Calculated properties

IrH(PF3)/IrSi(011), Si-terminated, axes b < a < c by rev-vdW-DF2 → shortest adsorbate-to-substrate Ir–Si bond distance 2.28 Å, shortest bond between an Ir atom of the adsorbate and an Ir atom of the surface 2.71 Å, r(Ir–P) within the adsorbate 2.17 Å, r(F–P) within the adsorbate 1.58 Å, r(Ir–H) within the adsorbate 1.61 Å